{"formula": "RbCrF4", "sg": "C2/c", "xc": "r²SCAN+U", "volumetric mass density [g/cm3]": 4.00, "energy relative to the most stable decomposition products [meV per atom]": 1}
{"formula": "Ba2Pd5Ge4", "sg": "Cmce", "xc": "r²SCAN", "volumetric mass density [g/cm3]": 7.84, "energy relative to the most stable decomposition products [meV per atom]": -6, "cohesive energy (E_coh) [eV/atom]": 4.35, "total DOS at the Fermi energy [per eV per atom]": 0.37}
{"formula": "Sr4CoTaO8", "sg": "Cmmm", "xc": "r²SCAN", "volumetric mass density [g/cm3]": 6.35, "energy relative to the most stable decomposition products [meV per atom]": -29, "cohesive energy (E_coh) [eV/atom]": 5.94}
{"formula": "La23TaAl72", "sg": "P-6m2", "case": "spin polarization neglected", "xc": "r²SCAN", "volumetric mass density [g/cm3]": 4.17, "cohesive energy (E_coh) [eV/atom]": 4.17, "total DOS at the Fermi energy [per eV per atom]": 0.355}